First-principles data

Sm2Pd2In [P4/mbm] | DFT-r2SCAN | imaginary dielectric function ε_2 (interband only) at 0.5 eV: 73 | imaginary dielectric function ε_2 (interband only) at 0.75 eV: 65 | imaginary dielectric function ε_2 (interband only) at 1 eV: 37 | imaginary dielectric function ε_2 (interband only) at 1.25 eV: 21 | imaginary dielectric function ε_2 (interband only) at 1.5 eV: 16 | imaginary dielectric function ε_2 (interband only) at 2 eV: 14
Cu2AgIn [Fm-3m] | DFT-r2SCAN | imaginary dielectric function ε_2 (interband only) at 3 eV: 13 | imaginary dielectric function ε_2 (interband only) at 5 eV: 3.9
Er₆Ni₂Sn [No. 71] | DFT-r2SCAN | imaginary dielectric function ε_2 (interband only) at 3 eV: 12 | imaginary dielectric function ε_2 (interband only) at 5 eV: 6.0
La₇BiSb₂N₂ [No. 139] | r²SCAN+rVV10 | imaginary dielectric function ε_2 (interband only) at 3 eV: 11 | imaginary dielectric function ε_2 (interband only) at 5 eV: 9.0
Sr₃La₃ScTe₈ [No. 166] | r²SCAN+rVV10 | imaginary dielectric function ε_2 (interband only) at 0.5 eV: 4.4 | imaginary dielectric function ε_2 (interband only) at 0.75 eV: 1.5 | imaginary dielectric function ε_2 (interband only) at 1 eV: 0.74 | imaginary dielectric function ε_2 (interband only) at 1.25 eV: 0.61 | imaginary dielectric function ε_2 (interband only) at 1.5 eV: 1.5 | imaginary dielectric function ε_2 (interband only) at 2 eV: 0.54
ZrTi3Au4 [P4mm] | DFT-r2SCAN | imaginary dielectric function ε_2 (interband only) at 0.5 eV: 12 | imaginary dielectric function ε_2 (interband only) at 0.75 eV: 27 | imaginary dielectric function ε_2 (interband only) at 1 eV: 35 | imaginary dielectric function ε_2 (interband only) at 1.25 eV: 28 | imaginary dielectric function ε_2 (interband only) at 1.5 eV: 29 | imaginary dielectric function ε_2 (interband only) at 2 eV: 26
Sr2Au4InGa3 [P-4m2] | DFT-r2SCAN | imaginary dielectric function ε_2 (interband only) at 0.5 eV: 92 | imaginary dielectric function ε_2 (interband only) at 0.75 eV: 38 | imaginary dielectric function ε_2 (interband only) at 1 eV: 27 | imaginary dielectric function ε_2 (interband only) at 1.25 eV: 24 | imaginary dielectric function ε_2 (interband only) at 1.5 eV: 23 | imaginary dielectric function ε_2 (interband only) at 2 eV: 19
Ca₈Mg₂Cu [No. 12] | DFT-r2SCAN | imaginary dielectric function ε_2 (interband only) at 0.5 eV: 79 | imaginary dielectric function ε_2 (interband only) at 0.75 eV: 34 | imaginary dielectric function ε_2 (interband only) at 1 eV: 20 | imaginary dielectric function ε_2 (interband only) at 1.25 eV: 13 | imaginary dielectric function ε_2 (interband only) at 1.5 eV: 7.5 | imaginary dielectric function ε_2 (interband only) at 2 eV: 4.9
Mg5AuZn4 [P4/mmm] | DFT-r2SCAN | imaginary dielectric function ε_2 (interband only) at 0.5 eV: 90 | imaginary dielectric function ε_2 (interband only) at 0.75 eV: 97 | imaginary dielectric function ε_2 (interband only) at 1 eV: 63 | imaginary dielectric function ε_2 (interband only) at 1.25 eV: 40 | imaginary dielectric function ε_2 (interband only) at 1.5 eV: 24 | imaginary dielectric function ε_2 (interband only) at 2 eV: 8.6
MnRhIr₂ [No. 123] | DFT-r2SCAN | imaginary dielectric function ε_2 (interband only) at 0.5 eV: 182 | imaginary dielectric function ε_2 (interband only) at 0.75 eV: 100 | imaginary dielectric function ε_2 (interband only) at 1 eV: 69 | imaginary dielectric function ε_2 (interband only) at 1.25 eV: 53 | imaginary dielectric function ε_2 (interband only) at 1.5 eV: 47 | imaginary dielectric function ε_2 (interband only) at 2 eV: 32
Y₈As₄P₃S [No. 166] | DFT-r2SCAN | imaginary dielectric function ε_2 (interband only) at 3 eV: 8.5 | imaginary dielectric function ε_2 (interband only) at 5 eV: 8.7
Y₂Ir₅GaB₂ [No. 127] | DFT-r2SCAN | imaginary dielectric function ε_2 (interband only) at 0.5 eV: 41 | imaginary dielectric function ε_2 (interband only) at 0.75 eV: 22 | imaginary dielectric function ε_2 (interband only) at 1 eV: 21 | imaginary dielectric function ε_2 (interband only) at 1.25 eV: 22 | imaginary dielectric function ε_2 (interband only) at 1.5 eV: 21 | imaginary dielectric function ε_2 (interband only) at 2 eV: 22
Rh₂HfGa [No. 225] | DFT-r2SCAN | imaginary dielectric function ε_2 (interband only) at 0.5 eV: 5.9 | imaginary dielectric function ε_2 (interband only) at 0.75 eV: 6.9 | imaginary dielectric function ε_2 (interband only) at 1 eV: 10 | imaginary dielectric function ε_2 (interband only) at 1.25 eV: 17 | imaginary dielectric function ε_2 (interband only) at 1.5 eV: 17 | imaginary dielectric function ε_2 (interband only) at 2 eV: 18
Zr₂RhB₆ [No. 55] | DFT-r2SCAN | imaginary dielectric function ε_2 (interband only) at 3 eV: 16 | imaginary dielectric function ε_2 (interband only) at 5 eV: 9.2
Ni₂PtGe₄ [No. 166] | DFT-r2SCAN | imaginary dielectric function ε_2 (interband only) at 0.5 eV: 52 | imaginary dielectric function ε_2 (interband only) at 0.75 eV: 43 | imaginary dielectric function ε_2 (interband only) at 1 eV: 25 | imaginary dielectric function ε_2 (interband only) at 1.25 eV: 22 | imaginary dielectric function ε_2 (interband only) at 1.5 eV: 21 | imaginary dielectric function ε_2 (interband only) at 2 eV: 16
MgSnTe₂ [No. 166] | r²SCAN+rVV10 | imaginary dielectric function ε_2 (interband only) at 3 eV: 33 | imaginary dielectric function ε_2 (interband only) at 5 eV: 5.8
MgRu2Zn [P4mm] | DFT-r2SCAN | imaginary dielectric function ε_2 (interband only) at 3 eV: 29 | imaginary dielectric function ε_2 (interband only) at 5 eV: 8.4
TiPdAuIn [F-43m] | DFT-r2SCAN | imaginary dielectric function ε_2 (interband only) at 0.5 eV: 24 | imaginary dielectric function ε_2 (interband only) at 0.75 eV: 39 | imaginary dielectric function ε_2 (interband only) at 1 eV: 34 | imaginary dielectric function ε_2 (interband only) at 1.25 eV: 17 | imaginary dielectric function ε_2 (interband only) at 1.5 eV: 13 | imaginary dielectric function ε_2 (interband only) at 2 eV: 12
UCo₃B₂ [No. 191] | DFT-r2SCAN | imaginary dielectric function ε_2 (interband only) at 0.5 eV: 47 | imaginary dielectric function ε_2 (interband only) at 0.75 eV: 41 | imaginary dielectric function ε_2 (interband only) at 1 eV: 39 | imaginary dielectric function ε_2 (interband only) at 1.25 eV: 39 | imaginary dielectric function ε_2 (interband only) at 1.5 eV: 38 | imaginary dielectric function ε_2 (interband only) at 2 eV: 26
La₈CSe₄S₃ [No. 166] | r²SCAN+rVV10 | imaginary dielectric function ε_2 (interband only) at 3 eV: 2.9 | imaginary dielectric function ε_2 (interband only) at 5 eV: 6.7
YIn₂Sn₂ [No. 63] | DFT-r2SCAN | imaginary dielectric function ε_2 (interband only) at 3 eV: 12 | imaginary dielectric function ε_2 (interband only) at 5 eV: 4.4
Mg₄GaSn₃ [No. 25] | DFT-r2SCAN | imaginary dielectric function ε_2 (interband only) at 0.5 eV: 29 | imaginary dielectric function ε_2 (interband only) at 0.75 eV: 18 | imaginary dielectric function ε_2 (interband only) at 1 eV: 14 | imaginary dielectric function ε_2 (interband only) at 1.25 eV: 18 | imaginary dielectric function ε_2 (interband only) at 1.5 eV: 29 | imaginary dielectric function ε_2 (interband only) at 2 eV: 31
Pd₉Cu₂Zn [No. 123] | DFT-r2SCAN | imaginary dielectric function ε_2 (interband only) at 3 eV: 9.2 | imaginary dielectric function ε_2 (interband only) at 5 eV: 5.8
Pd₄InSe₈ [No. 216] | DFT-r2SCAN | imaginary dielectric function ε_2 (interband only) at 3 eV: 11 | imaginary dielectric function ε_2 (interband only) at 5 eV: 4.4
CaMgNiGe₂ [No. 119] | DFT-r2SCAN | imaginary dielectric function ε_2 (interband only) at 3 eV: 8.3 | imaginary dielectric function ε_2 (interband only) at 5 eV: 7.4
MnCo₂ [No. 139] | DFT-r2SCAN | imaginary dielectric function ε_2 (interband only) at 3 eV: 18 | imaginary dielectric function ε_2 (interband only) at 5 eV: 6.8
Pd2GaAl [P21] | DFT-r2SCAN | imaginary dielectric function ε_2 (interband only) at 0.5 eV: 22 | imaginary dielectric function ε_2 (interband only) at 0.75 eV: 48 | imaginary dielectric function ε_2 (interband only) at 1 eV: 35 | imaginary dielectric function ε_2 (interband only) at 1.25 eV: 26 | imaginary dielectric function ε_2 (interband only) at 1.5 eV: 23 | imaginary dielectric function ε_2 (interband only) at 2 eV: 21
Y₄ZnTe₃ [No. 65] | r²SCAN+rVV10 | imaginary dielectric function ε_2 (interband only) at 0.5 eV: 45 | imaginary dielectric function ε_2 (interband only) at 0.75 eV: 29 | imaginary dielectric function ε_2 (interband only) at 1 eV: 22 | imaginary dielectric function ε_2 (interband only) at 1.25 eV: 16 | imaginary dielectric function ε_2 (interband only) at 1.5 eV: 11 | imaginary dielectric function ε_2 (interband only) at 2 eV: 7.2
YNi₃AuB [No. 191] | DFT-r2SCAN | imaginary dielectric function ε_2 (interband only) at 3 eV: 11 | imaginary dielectric function ε_2 (interband only) at 5 eV: 5.9
Sc4GeSbTe2 [P2/m] | DFT-r2SCAN | imaginary dielectric function ε_2 (interband only) at 3 eV: 11 | imaginary dielectric function ε_2 (interband only) at 5 eV: 7.5
Cu₂AgGa [No. 59] | DFT-r2SCAN | imaginary dielectric function ε_2 (interband only) at 0.5 eV: 52 | imaginary dielectric function ε_2 (interband only) at 0.75 eV: 34 | imaginary dielectric function ε_2 (interband only) at 1 eV: 26 | imaginary dielectric function ε_2 (interband only) at 1.25 eV: 18 | imaginary dielectric function ε_2 (interband only) at 1.5 eV: 11 | imaginary dielectric function ε_2 (interband only) at 2 eV: 5.4
V2W6Mo [P-3m1] | DFT-r2SCAN | imaginary dielectric function ε_2 (interband only) at 0.5 eV: 33 | imaginary dielectric function ε_2 (interband only) at 0.75 eV: 35 | imaginary dielectric function ε_2 (interband only) at 1 eV: 39 | imaginary dielectric function ε_2 (interband only) at 1.25 eV: 36 | imaginary dielectric function ε_2 (interband only) at 1.5 eV: 32 | imaginary dielectric function ε_2 (interband only) at 2 eV: 24